Calculated properties

With harmonic transition-state theory on RPBE//rev-vdW-DF2, we obtain for SiH(CH3)3(ads) → Si(CH3)3(ads) + H(ads) on Mo(110) at a (CH3)3CN precoverage of 2.9 nm⁻² (cell cross-section 1.75 nm^2) (remark: the saddle is mainly another motion than the bond's breaking; may be too fast, as any rise to the separated fragments isn't counted; the reactant is unbound in this method, so this means little) a lg(k_fwd/s⁻¹) at 200 °C of -8.5, a lg(k_fwd/s⁻¹) at 300 °C of -5.2 and a lg(k_fwd/s⁻¹) at 400 °C of -2.8.
With optB88-vdW//rev-vdW-DF2, we obtain for RuO4 adsorbed on Ru/Si-terminated CsCl-type RuSi(110) precovered with 7.2 CH3 per nm² (cell cross-section 0.97 nm^2) (remark: the same calculation in rev-vdW-DF2 missed its lab check on clean surfaces; the surface itself rearranges; an adsorbed state may be short-lived) an Ead (negative = bound) of -4.58 eV and a change in adsorption energy relative to the clean surface (positive = weaker binding) of 0.68 eV.
Calculations on Pd on Ti's site in tetragonal PbTiO3 (P4mm) with r²SCAN yield a Bader charge on Pd for defect charge state q = 0 of 1.53 e, a Bader charge on Pd for defect charge state q = -1 of 1.28 e, a Bader charge on Pd for defect charge state q = -2 of 0.98 e and a Bader charge on Pd for defect charge state q = -4 of 0.20 e.
Calculations on Ge on Al's site next to La on Al's site in α-Al2O3 (R-3c) (charge +2, spin 1/2, about C1 symmetry, nucleus: O with 3 Al at 1.87 to 1.94 Å, 1 O at 2.09 Å and 1 La at 2.21 Å, 2.09 Å from the atom with the most spin) with r²SCAN on HSE06 geometries (remark: in a test radical the isotropic part was over 25% off the all-electron value) yield an isotropic hyperfine parameter a for ¹⁷O of -83.1 MHz and an axial component of the ¹⁷O hyperfine tensor, (A∥ − A_iso)/2 of -58.1 MHz.
With rev-vdW-DF2, we obtain for the reaction SiHF* → SiH* + F* on Si-terminated HfSi(210) (axes b < c < a) (remark: this method missed its lab check) an intrinsic activation energy of the surface step, from the adsorbed reactant of 0.14 eV.
Calculations on GeH3-OH(aq) hydrolysis via Ge–O scission (neat H₂O, associative path, 3 added explicit H₂O) with DLPNO-CCSD(T)/CBS//B3LYP-D4 plus ωB97M-V/SMD solvation (remark: this method missed its lab check; the change with temperature is unreliable) yield a lg(k/s⁻¹) per bond from Eyring theory in pure H2O at 80 °C of -5.3 and a lg(k/s⁻¹) per bond from Eyring theory in pure H2O at 160 °C of -3.4.
With r²SCAN on HSE06 geometries, we obtain for the C(Ge)–V(Ge) pair in alpha-Ge (at the measured lattice, charge -2, spin 1, about Cs symmetry, nucleus: Ge with 4 Ge at 2.44 to 2.48 Å, 3.55 Å from the atom with the most spin, mean of 2 alike) (remark: the isotropic part lacks core polarization) an a_iso(⁷³Ge) of -7.39 MHz and a ⁷³Ge anisotropic hf coupling A_aniso (A∥ = A_iso + 2A_aniso) of -1.41 MHz.
Calculations on trisilylamine adsorbed on Si(111), with one Cl on each top Si atom (non-dissociative adsorption, θ = 0.87 nm⁻²) with r²SCAN+rVV10 yield a deformation energy of the substrate of 0.00 eV, an adsorbate preparation energy of 0.02 eV, an E_int between the deformed adsorbate and surface of -0.36 eV and a non-local dispersion part of the adsorption energy of -0.27 eV.
Calculations on vacancy-assisted Y migration in RuAl (Pm-3m) (replacing ruthenium, with a ruthenium-site vacancy as its partner) with r²SCAN yield an yttrium Bader net charge in the minimum-energy state of 1.37 e, a μ(Y) in the lowest-energy state of 0 Bohr magnetons, a defect relaxation volume in the ground state of 14.3 Å^3, a nearest yttrium-aluminum separation in the lowest-energy state of 2.81 Å and a nearest yttrium-ruthenium separation in the lowest-energy state of 2.89 Å.
With r²SCAN+rVV10 on r²SCAN geometries, we obtain for amorphous GeSe with one added Ru atom (total charge +3, EF halfway between the band edges, sample mean over cells with the metal at each cell's lowest-energy site) (remark: not checked against measurements; a learned potential made the glass; charge or spin leaves the guest in some cells) a formation energy in the Ru-rich limit (bulk Ru reference) of 0.53 eV and an incorporation energy relative to an isolated Ru atom of -6.14 eV.
With rev-vdW-DF2, we obtain for a 6-atom rhodium cluster adsorbed on the α-cristobalite SiO2(101) surface bearing 2.4 trimethylsiloxy and 2.4 OH groups per nm² (lowest-lying isomer found, unreacted with the support) (remark: the same calculation in r2SCAN+rVV10 missed its lab check; may include a change of the surface itself; an atom lies within the surface; rests on an intact structure that is metastable against reacting with the surface; a cluster reacted with the surface in this method; the flat form isn't level) a fragmentation energy, N → 3 + 3 atoms, both fragments adsorbed of 4.00 eV.
With r²SCAN+rVV10, we obtain for an O vacancy near the interface of amorphous SiO2 on monolayer MoS2 (6.1 Å into the amorphous SiO2 from interface 1, at a site bonded to 2 Si) (remark: one site in one model; the same calculation in HSE06 missed its lab check) a CTL (+2/0) referenced to the VBM of single-layer MoS2 of 0.06 eV.
Calculations on polar Pca2₁ ZrO2 with cation-site Al and anion-site H fractions of 6.25% and 3.12% respectively (σ = 0, one Zr30Al2O62H2 SQS supercell, coherent polarization reversal with polar/spacer layer exchange) with HSE06 on r²SCAN+rVV10 geometries yield a calculated bandgap energy (at the transition state) of 5.46 eV.
Calculations on the reaction Si-O + H2 → Si-H + H-O of one molecule with one Si-O bond in Si44O66 model of amorphous SiOₓ with x = 1.5 (single site selected for low ETS, d(Si–O) = 1.66 Å, θ(Si–O–Si) = 121°, attacked Si bonded to 3 O + 1 Si, leaving O to 2 Si) with PBE0-D3(BJ) on r²SCAN+rVV10 geometries (remark: the glass is a bond-switching model) yield a calculated electronic gap of the cell at k = 0 before the gas molecule enters of 4.65 eV, a calculated Γ-point band gap of the supercell in the pre-reaction complex of 4.65 eV, a calculated electronic gap of the cell at k = 0 in the transition state (TS) of 4.34 eV and a calculated Γ–Γ gap of the periodic cell in the product configuration of 4.23 eV.
Calculations on the reaction Zr(C2H5)2* + F* + C2H6(g) → Zr(C2H5)3* + HF(g) at a top Zr atom (originally bonded to 6 F; already out on the surface, 6.4 Å from its lattice site) on fluorinated m-ZrO2(-111) with 18.0 F/nm² (1.33 nm² cell of a rebuilt version of the surface) with HSE06-D3(BJ)//r²SCAN+rVV10 (remark: not checked against measurements; the last uptake includes an O atom's return to its site; the surface has many rebuilt forms, and lower ones may exist; the surface is metastable, as it has a lower form) yield a reaction energy of the ligand's uptake of 2.38 eV.
With optB88-vdW//rev-vdW-DF2, we obtain for the (0001) facet of Ti5Si3, Si/Ti-terminated, with adsorbed NH2 (cell cross-section 1.44 nm^2) (remark: not checked against measurements; the program warned about an electronic state) a ΔEf per adsorbate at 0.7 nm^-2 vs. NH3(g) and H2(g), mean of -1.59 eV, a ΔEf per adsorbate at 2.8 nm^-2 vs. NH3(g) and H2(g), mean of -1.37 eV, a ΔEf per adsorbate at 4.2 nm^-2 vs. NH3(g) and H2(g), mean of -1.13 eV, a ΔEf per adsorbate at 6.9 nm^-2 vs. NH3(g) and H2(g), mean of -0.85 eV, a ΔEf per adsorbate at 8.3 nm^-2 vs. NH3(g) and H2(g), mean of -0.75 eV and a ΔEf per adsorbate at 9.7 nm^-2 vs. NH3(g) and H2(g), mean of -0.63 eV.
Calculations on Be-segregated Mo(001)/TiN(001) coincidence interface (substitutional at the Mo site under greatest compression, 0.79 nm² per solute, 8:9 supercell matching, rotation 45°, in-plane strain in TiN of -0.7% and -0.7%) with r²SCAN (remark: not checked against measurements; an idealized interface, with no sites tried inside the TiN) yield a solute segregation energy, referenced to a substitutional site in bulk Mo (negative values favour segregation) of -1.56 eV.
Calculations on an H atom (neighbours Ga at 1.55 Å (which has 3 O); nearest O at 2.69 and 2.71 Å) at an O vacancy holding one H (charge 0; as H on metal; the missing O was bonded to 2 In and 1 Ga; nearest metals Ga at 2.0 Å, In at 2.3 Å, In at 2.9 Å, Ga at 3.0 Å and In at 3.5 Å) in amorphous InGaZnO4 of low density (5.24 g/cm³) with LAK on r²SCAN geometries (remark: not checked against measurements; a learned potential made the glass; it may ionize in a larger cell; this form is never the stable one in HSE06) yield an isotropic hyperfine coupling a_iso(¹H) of 9.0 MHz, a smallest-magnitude principal value of the ¹H hyperfine tensor of 8.2 MHz, a second-strongest principal hyperfine coupling to the hydrogen-1 nucleus of 8.5 MHz and a strongest principal hyperfine coupling to the hydrogen-1 nucleus of 10.3 MHz.
Calculations on the third transition state for neutral hydrolysis of the Si-O bond of SiF3-OSi(OH)3, a cluster model of SiO2, in pure water (1 further explicit water, in pure water, associative path; at this point: H transfer) with ωB97M-V/SMD//B3LYP-D4 (remark: the vibrations don't confirm a saddle) yield a WBI(Si–O_leaving) of 0.49, an IAO partial charge of the central Si of 2.02 e and a net atomic charge of the leaving O from IAO population analysis of -0.97 e.
With HSE06 on r²SCAN geometries, we obtain for a Ga atom (bonded to 4 O; 3.28 Å from the defect) at an O vacancy with one H 2.5 Å away (charge -1; as H on metal; the missing O was bonded to 3 Ga; the metals nearest to the vacant site are Ga at 1.1 Å, Ga at 1.6 Å, Ga at 2.5 Å, Ga at 3.1 Å and Ga at 3.4 Å) in Ga2O3 in the amorphous phase (remark: such values missed their lab check; a learned potential made the glass; metals trap two of the electrons) a quadrupole interaction constant C_Q of the ⁷¹Ga nucleus of 23.8 MHz.
Calculations on the Se(Si) defect in zinc-blende Si0.5Ge0.5 (an ordered alloy, charge +1, spin 1/2, about Td symmetry, nucleus: Ge with 4 Si at 2.40 Å, 6.6 Å from the atom with the most spin, mean of 12 alike) with DD-PBE0 on HSE06 geometries (remark: the isotropic part lacks core polarization) yield an a_iso(⁷³Ge) of -2.85 MHz and a ⁷³Ge anisotropic hf coupling A_aniso (A∥ = A_iso + 2A_aniso) of 0.00 MHz.
Calculations on SiH4 adsorbed on Ni/Si-terminated NiSi(111) precovered with 1.3 iPr-amd per nm² (1.54 nm² cell, iPr-amd: N,N'-diisopropylacetamidinate) with rev-vdW-DF2 (remark: this method missed its lab check on clean surfaces; an adsorbed state may be short-lived; the clean surface's cell may differ in width) yield a change in adsorption energy relative to the clean surface (positive = weaker binding) of -0.06 eV.
Calculations on the reaction Pt(CH3)3(Cp)* → Pt(CH2)(CH3)2(Cp)* + H* on Si-terminated PtSi(011) (axes b < a < c) precovered with 17.7 Pt per nm² (cell cross-section 1.58 nm^2) with harmonic transition-state theory on rev-vdW-DF2 (remark: this method missed its lab check on clean surfaces' barriers; the barrier may be far too high, as the path may not begin at the reactant's lowest pose; may be too fast, as any rise to the separated fragments isn't counted) yield a log10 of the reaction probability per incident gas molecule at 300 °C of 0.0.
With HSE06 on r²SCAN geometries, we obtain for Si3Ge:Tl (P-4m2, [Tl] = 3.8×10²⁰ cm⁻³, 3.12% of Ge sites) (ordered alloy, neutral dopants in a periodic supercell, undoped r2SCAN lattice parameters, without SOC) (remark: this method missed its lab check) a calculated Δ(EC − EV) on doping for the host-like band edges of -0.180 eV.